Calculated properties

* TiZn2F8 (#12), holes: HSE06+SOC Seebeck coefficient at 300 K (doping 1e+18 per cm³) 768 μV/K, Seebeck coefficient at 300 K (doping 1e+19 per cm³) 570 μV/K, Seebeck coefficient at 300 K (doping 1e+20 per cm³) 372 μV/K, Seebeck coefficient at 300 K (doping 1e+21 per cm³) 174 μV/K
* P-aurous bromide, holes: HSE06+SOC Seebeck coefficient at 300 K (doping 1e+18 per cm³) 626 μV/K, Seebeck coefficient at 300 K (doping 1e+19 per cm³) 428 μV/K, Seebeck coefficient at 300 K (doping 1e+20 per cm³) 231 μV/K, Seebeck coefficient at 300 K (doping 1e+21 per cm³) 63 μV/K
* Ba2V2O7 (P-1), holes: r²SCAN+SOC (remark: The holes are so heavy that they may hop rather than move in bands, which the calculation assumes) Seebeck coefficient at 300 K (doping 1e+18 per cm³) 726 μV/K, Seebeck coefficient at 300 K (doping 1e+19 per cm³) 528 μV/K, Seebeck coefficient at 300 K (doping 1e+20 per cm³) 329 μV/K, Seebeck coefficient at 300 K (doping 1e+21 per cm³) 126 μV/K
* V2SrO2F8 (#12), holes: r²SCAN+SOC (remark: The holes are so heavy that they may hop rather than move in bands, which the calculation assumes) Seebeck coefficient at 300 K (doping 1e+18 per cm³) 813 μV/K, Seebeck coefficient at 300 K (doping 1e+19 per cm³) 614 μV/K, Seebeck coefficient at 300 K (doping 1e+20 per cm³) 417 μV/K, Seebeck coefficient at 300 K (doping 1e+21 per cm³) 223 μV/K
* Al2SrGeO6 (#15), holes: r²SCAN+SOC Seebeck coefficient at 300 K (doping 1e+18 per cm³) 596 μV/K, Seebeck coefficient at 300 K (doping 1e+19 per cm³) 399 μV/K, Seebeck coefficient at 300 K (doping 1e+20 per cm³) 209 μV/K, Seebeck coefficient at 300 K (doping 1e+21 per cm³) 71 μV/K
* BiScB2O6 (#148), holes: HSE06+SOC Seebeck coefficient at 300 K (doping 1e+18 per cm³) 727 μV/K, Seebeck coefficient at 300 K (doping 1e+19 per cm³) 528 μV/K, Seebeck coefficient at 300 K (doping 1e+20 per cm³) 332 μV/K, Seebeck coefficient at 300 K (doping 1e+21 per cm³) 147 μV/K
* lanthanum calcium oxoborate (Ca4LaO(BO3)3) (#8), holes: HSE06+SOC Seebeck coefficient at 300 K (doping 1e+18 per cm³) 598 μV/K, Seebeck coefficient at 300 K (doping 1e+19 per cm³) 400 μV/K, Seebeck coefficient at 300 K (doping 1e+20 per cm³) 210 μV/K, Seebeck coefficient at 300 K (doping 1e+21 per cm³) 66 μV/K
* strontium nitride chloride (Sr2NCl) (#166), holes: r²SCAN+SOC (remark: The holes are so heavy that they may hop rather than move in bands, which the calculation assumes) Seebeck coefficient at 300 K (doping 1e+18 per cm³) 856 μV/K, Seebeck coefficient at 300 K (doping 1e+19 per cm³) 658 μV/K, Seebeck coefficient at 300 K (doping 1e+20 per cm³) 461 μV/K, Seebeck coefficient at 300 K (doping 1e+21 per cm³) 272 μV/K
* AlNaSi2O6 jadeite, n-type conduction: r²SCAN+SOC Seebeck coefficient at 300 K (doping 1e+18 per cm³) -388 μV/K, Seebeck coefficient at 300 K (doping 1e+19 per cm³) -199 μV/K, Seebeck coefficient at 300 K (doping 1e+20 per cm³) -61 μV/K
* W2CuYBa4O12 (#123), holes: HSE06+SOC Seebeck coefficient at 300 K (doping 1e+18 per cm³) 671 μV/K, Seebeck coefficient at 300 K (doping 1e+19 per cm³) 473 μV/K, Seebeck coefficient at 300 K (doping 1e+20 per cm³) 278 μV/K, Seebeck coefficient at 300 K (doping 1e+21 per cm³) 106 μV/K
* PdCs3H5 (#127), n-type conduction: r²SCAN+SOC Seebeck coefficient at 300 K (doping 1e+18 per cm³) -557 μV/K, Seebeck coefficient at 300 K (doping 1e+19 per cm³) -359 μV/K, Seebeck coefficient at 300 K (doping 1e+20 per cm³) -172 μV/K, Seebeck coefficient at 300 K (doping 1e+21 per cm³) -63 μV/K
* FeTaP (#62), n-type conduction: HSE06+SOC Seebeck coefficient at 300 K (doping 1e+18 per cm³) -4 μV/K, Seebeck coefficient at 300 K (doping 1e+19 per cm³) -4 μV/K, Seebeck coefficient at 300 K (doping 1e+20 per cm³) -4 μV/K, Seebeck coefficient at 300 K (doping 1e+21 per cm³) -4 μV/K
* Sr2SnTe3 (Immm), holes: r²SCAN+SOC (remark: The undoped crystal's own electrons and holes change the coefficient by 10 μV/K or more up to 10¹⁸ per cm³ at 900 K, and the second set's often at heavier doping and lower temperature too. Those values hang on the gap, and on giving electrons and holes the same relaxation time. r2SCAN usually makes a gap too narrow. HSE06 gives these bands a gap of 1.56 eV) Seebeck coefficient at 300 K (doping 1e+18 per cm³) 624 μV/K, Seebeck coefficient at 300 K (doping 1e+19 per cm³) 426 μV/K, Seebeck coefficient at 300 K (doping 1e+20 per cm³) 233 μV/K, Seebeck coefficient at 300 K (doping 1e+21 per cm³) 40 μV/K
* strontium metatantalate (SrTa2O6) (#12), n-type conduction: HSE06+SOC Seebeck coefficient at 300 K (doping 1e+18 per cm³) -560 μV/K, Seebeck coefficient at 300 K (doping 1e+19 per cm³) -364 μV/K, Seebeck coefficient at 300 K (doping 1e+20 per cm³) -179 μV/K, Seebeck coefficient at 300 K (doping 1e+21 per cm³) -83 μV/K
* dilanthanum trisulfide (La2S3) (#62), holes: HSE06+SOC Seebeck coefficient at 300 K (doping 1e+18 per cm³) 530 μV/K, Seebeck coefficient at 300 K (doping 1e+19 per cm³) 340 μV/K, Seebeck coefficient at 300 K (doping 1e+20 per cm³) 189 μV/K, Seebeck coefficient at 300 K (doping 1e+21 per cm³) 76 μV/K
* AuBaP (#194), n-type conduction: r²SCAN+SOC (remark: The undoped crystal's own electrons and holes change the coefficient by 10 μV/K or more up to 10²⁰ per cm³ at 300 K, up to 10²⁰ at 600 K and up to 10²¹ at 900 K, and the second set's often at heavier doping and lower temperature too. Those values hang on the overlap, and on giving electrons and holes the same relaxation time. r2SCAN can close a real gap) Seebeck coefficient at 300 K (doping 1e+18 per cm³) -28 μV/K, Seebeck coefficient at 300 K (doping 1e+19 per cm³) -29 μV/K, Seebeck coefficient at 300 K (doping 1e+20 per cm³) -35 μV/K, Seebeck coefficient at 300 K (doping 1e+21 per cm³) -32 μV/K
* Sc2Te3 (P21/m), holes: HSE06+SOC Seebeck coefficient at 300 K (doping 1e+18 per cm³) 397 μV/K, Seebeck coefficient at 300 K (doping 1e+19 per cm³) 217 μV/K, Seebeck coefficient at 300 K (doping 1e+20 per cm³) 74 μV/K
* Ti3Y4O12 (#2), holes: r²SCAN+SOC Seebeck coefficient at 300 K (doping 1e+18 per cm³) 671 μV/K, Seebeck coefficient at 300 K (doping 1e+19 per cm³) 472 μV/K, Seebeck coefficient at 300 K (doping 1e+20 per cm³) 274 μV/K, Seebeck coefficient at 300 K (doping 1e+21 per cm³) 87 μV/K
* AuAgS (#11), holes: r²SCAN+SOC (remark: The undoped crystal's own electrons and holes change the coefficient by 10 μV/K or more up to 10¹⁸ per cm³ at 600 K and up to 10¹⁹ at 900 K, and the second set's often at heavier doping and lower temperature too. Those values, of which some even have their sign reversed, hang on the gap, and on giving electrons and holes the same relaxation time. r2SCAN usually makes a gap too narrow. HSE06 gives these bands a gap of 0.75 eV) Seebeck coefficient at 300 K (doping 1e+18 per cm³) 410 μV/K, Seebeck coefficient at 300 K (doping 1e+19 per cm³) 227 μV/K, Seebeck coefficient at 300 K (doping 1e+20 per cm³) 97 μV/K, Seebeck coefficient at 300 K (doping 1e+21 per cm³) 31 μV/K
* BiLuO2 (#166), n-type conduction: HSE06+SOC Seebeck coefficient at 300 K (doping 1e+18 per cm³) 0 μV/K, Seebeck coefficient at 300 K (doping 1e+19 per cm³) 0 μV/K, Seebeck coefficient at 300 K (doping 1e+20 per cm³) -3 μV/K, Seebeck coefficient at 300 K (doping 1e+21 per cm³) -2 μV/K
* YMgTl (P-62m), electrons: r²SCAN+SOC (remark: The undoped crystal's own electrons and holes change the coefficient by 10 μV/K or more up to 10²⁰ per cm³ at 300 K, up to 10²¹ at 600 K and up to 10²¹ at 900 K, and the second set's often at heavier doping and lower temperature too. Those values hang on the overlap, and on giving electrons and holes the same relaxation time. r2SCAN can close a real gap. HSE06 gives these bands no gap) Seebeck coefficient at 300 K (doping 1e+18 per cm³) -27 μV/K, Seebeck coefficient at 300 K (doping 1e+19 per cm³) -28 μV/K, Seebeck coefficient at 300 K (doping 1e+20 per cm³) -31 μV/K, Seebeck coefficient at 300 K (doping 1e+21 per cm³) -37 μV/K
* Y2CF2 (#164), holes: HSE06+SOC Seebeck coefficient at 300 K (doping 1e+18 per cm³) 726 μV/K, Seebeck coefficient at 300 K (doping 1e+19 per cm³) 527 μV/K, Seebeck coefficient at 300 K (doping 1e+20 per cm³) 330 μV/K, Seebeck coefficient at 300 K (doping 1e+21 per cm³) 142 μV/K
* Bi2GeSe4 (#166), n-type conduction: HSE06+SOC Seebeck coefficient at 300 K (doping 1e+18 per cm³) -273 μV/K, Seebeck coefficient at 300 K (doping 1e+19 per cm³) -115 μV/K, Seebeck coefficient at 300 K (doping 1e+20 per cm³) -45 μV/K
* Ag2BeGeSe4 (I-4), holes: HSE06+SOC Seebeck coefficient at 300 K (doping 1e+18 per cm³) 452 μV/K, Seebeck coefficient at 300 K (doping 1e+19 per cm³) 265 μV/K, Seebeck coefficient at 300 K (doping 1e+20 per cm³) 134 μV/K, Seebeck coefficient at 300 K (doping 1e+21 per cm³) 80 μV/K
* tetragonal strontium magnesium tungstate, holes: r²SCAN+SOC Seebeck coefficient at 300 K (doping 1e+18 per cm³) 743 μV/K, Seebeck coefficient at 300 K (doping 1e+19 per cm³) 545 μV/K, Seebeck coefficient at 300 K (doping 1e+20 per cm³) 347 μV/K, Seebeck coefficient at 300 K (doping 1e+21 per cm³) 156 μV/K
* strontium silicofluoride (SrSiF6) (#166), n-type conduction: r²SCAN+SOC Seebeck coefficient at 300 K (doping 1e+18 per cm³) -407 μV/K, Seebeck coefficient at 300 K (doping 1e+19 per cm³) -216 μV/K, Seebeck coefficient at 300 K (doping 1e+20 per cm³) -70 μV/K
* Ca4AsNSe (#107), holes: HSE06+SOC Seebeck coefficient at 300 K (doping 1e+18 per cm³) 431 μV/K, Seebeck coefficient at 300 K (doping 1e+19 per cm³) 244 μV/K, Seebeck coefficient at 300 K (doping 1e+20 per cm³) 110 μV/K, Seebeck coefficient at 300 K (doping 1e+21 per cm³) 36 μV/K
* Ga2BaTe4 (#66), holes: HSE06+SOC Seebeck coefficient at 300 K (doping 1e+18 per cm³) 462 μV/K, Seebeck coefficient at 300 K (doping 1e+19 per cm³) 276 μV/K, Seebeck coefficient at 300 K (doping 1e+20 per cm³) 132 μV/K, Seebeck coefficient at 300 K (doping 1e+21 per cm³) 42 μV/K
* Ba3Y4O9 (R32), electrons: HSE06+SOC Seebeck coefficient at 300 K (doping 1e+18 per cm³) -436 μV/K, Seebeck coefficient at 300 K (doping 1e+19 per cm³) -245 μV/K, Seebeck coefficient at 300 K (doping 1e+20 per cm³) -105 μV/K, Seebeck coefficient at 300 K (doping 1e+21 per cm³) -75 μV/K
* BiN2F3 (#11), holes: r²SCAN+SOC Seebeck coefficient at 300 K (doping 1e+18 per cm³) 720 μV/K, Seebeck coefficient at 300 K (doping 1e+19 per cm³) 521 μV/K, Seebeck coefficient at 300 K (doping 1e+20 per cm³) 322 μV/K, Seebeck coefficient at 300 K (doping 1e+21 per cm³) 124 μV/K
* Cu2AgSbSe4 (#121), n-type conduction: r²SCAN+SOC (remark: The undoped crystal's own electrons and holes change the coefficient by 10 μV/K or more up to 10²⁰ per cm³ at 300 K, up to 10²⁰ at 600 K and up to 10²¹ at 900 K, and the second set's often at heavier doping and lower temperature too. Those values, of which some even have their sign reversed, hang on the overlap, and on giving electrons and holes the same relaxation time. r2SCAN can close a real gap) Seebeck coefficient at 300 K (doping 1e+18 per cm³) -8 μV/K, Seebeck coefficient at 300 K (doping 1e+19 per cm³) -21 μV/K, Seebeck coefficient at 300 K (doping 1e+20 per cm³) -73 μV/K, Seebeck coefficient at 300 K (doping 1e+21 per cm³) -33 μV/K
* BiDyBa2O6 (#225), holes: r²SCAN+SOC Seebeck coefficient at 300 K (doping 1e+18 per cm³) 748 μV/K, Seebeck coefficient at 300 K (doping 1e+19 per cm³) 550 μV/K, Seebeck coefficient at 300 K (doping 1e+20 per cm³) 353 μV/K, Seebeck coefficient at 300 K (doping 1e+21 per cm³) 164 μV/K